GaAl6P3As4 (P-1, triclinic), neutral vacant arsenic site (Va_As) (next to 4 Al and 2 Ga), 28-atom cell
functional: OFR2
N(E) within ~0.4 eV of E_F: 0.230 states/eV per atom

Y4IrIn intermetallic (F-43m, cubic)
functional: SevenNet-l3i5 (machine-learned potential)
formation energy from the elements: -0.6 eV/atom

SrPd2Al (Pmmn), (010) surface, 13.7 Å film
functional: HSE06
electron work function: 3.5 eV

Ba2Ag intermetallic (P-3m1, trigonal), (10-10) surface plane, 12.3 Å film
functional: HSE06
remark: doubtful: it includes the strain energy of another functional's geometry
surface energy per unit area: 0.4 J/m²

cotunnite hafnium(IV) oxide (Pnma, orthorhombic), phosphorus-on-oxygen substitution (P_O) (3-fold site), 1 in 16
functional: HSE06
a-axis lattice constant: 5.671 Å
length of lattice vector b: 3.343 Å
lattice parameter c: 6.589 Å
average distance from the dopant site to its 3 nearest neighbors: 2.503 Å
atomic volume change ΔΩ/Ω_0: 5.191 %

lanthanum gold aluminum silicide La3AuAl3Si2 (P-62m, hexagonal), (10-10) surface plane, 6.2 Å film
functional: HSE06
N(E) within ~0.2 eV of E_F: 0.273 states/eV per atom

platinum palladium selenide Pt3PdSe8 (R-3m, rhombohedral), free-standing 2D crystal, 1 layer
functional: HSE06+D3(BJ)
theoretical direct band gap: 1.764 eV

YZnGa3 intermetallic, slab model of the (100) surface, about 8 Å thick, with Al for the outermost Ga
functional: HSE06
electron work function: 4.3 eV

hafnium chromium silicide HfCrSi (Pnma, orthorhombic), vanadium-on-hafnium substitution, 1 in 8
functional: r2SCAN
a-axis lattice constant: 6.658 Å
length of lattice vector b: 3.389 Å
lattice parameter c: 7.797 Å
average distance from the dopant site to its 5 nearest neighbors: 2.586 Å
atomic volume change ΔΩ/Ω_0: -2.099 %

iridium nickel silicide IrNiSi (F-43m, cubic)
functional: PET-OMat-S (machine-learned potential)
cell volume per atom: 14 A^3/atom

PdHg (P213), (001) surface, 13.0 Å film
functional: HSEsol+SOC
remark: doubtful: it includes the strain energy of another functional's geometry
surface energy per unit area: 0.9 J/m²

lanthanum aluminum germanide LaAlGe2 (Cmcm, orthorhombic), (001) surface plane, 11.8 Å film
functional: BEEF-vdW
electron work function: 3.8 eV

tetragonal PbTiO3 (P4mm), Se substituting for Ti, 1 in 8
functional: r2SCAN+rVV10
ΔE_sub: 8.6 eV

TaRhNi4 (F-43m), neutral Ta vacancy, 24-atom cell
functional: revTPSS
N(E) within ~0.4 eV of E_F: 1.399 states/eV per atom
spin polarization near the Fermi level: -21.95 %
total spin moment m_s of the cell: 6.141 μB
highest spin magnetic moment among all atomic sites: 0.349 μB

Ni8Au intermetallic (I4/mmm, tetragonal), palladium-on-nickel substitution (Pd_Ni) (next to 2 Au and 10 Ni), 4.17% Pd
functional: PBEsol
N(E) within ~0.4 eV of E_F: 1.505 states/eV per atom
spin polarization near the Fermi level: -63.54 %
total spin moment m_s of the cell: 13.79 μB
highest spin magnetic moment among all atomic sites: 0.633 μB

lanthanum cobalt gallium germanide La3CoGa3Ge2 (P-62m, hexagonal), (10-10) surface plane, 6.2 Å film
functional: PBEsol
N(E) within ~0.2 eV of E_F: 0.738 states/eV per atom
highest spin magnetic moment among all atomic sites: 0.000 μB

hafnium indium nitride Hf6In2N (Fm-3m, cubic)
functional: PET-OMat-S (machine-learned potential)
speed of sound (longitudinal, polycrystalline): 3.781 km/s
speed of sound (shear waves, polycrystal): 1.778 km/s
θ_D^el: 220.8 K

La3As2S (Immm, orthorhombic)
functional: PBEsol
incompressibility: 77 GPa

lanthanum nickel silicide LaNi6Si4 (P-6m2, hexagonal), gallium-on-silicon substitution (Ga_Si) (9-fold site), 1 in 12
functional: r2SCAN
N(E) within ~0.4 eV of E_F: 0.541 states/eV per atom

LaAu2, (110) film, about 8 Å thick
functional: BEEF-vdW
N(E) within ~0.2 eV of E_F: 0.823 states/eV per atom

RuRhZnSn intermetallic (F-43m, cubic)
functional: PBEsol
cell volume per atom: 15 A^3/atom

SnO (tin(II) oxide) (Pmn21, orthorhombic)
functional: LDA+U
theoretical VBM–CBM gap: 1.3 eV
lab value: SnO (P4/nmm): band gap 0.7 eV (indirect, optical absorption)

calcium nickel silicide CaNi4Si6 (I-42m, tetragonal), (001) surface plane, 8.4 Å film
functional: r2SCAN
electron work function: 4.5 eV

francium rubidium copper telluride FrRbCu2Te2 (Cm, monoclinic), (010) surface plane, 4.3 Å film
functional: HSE06
electron affinity (EA): 2.1 eV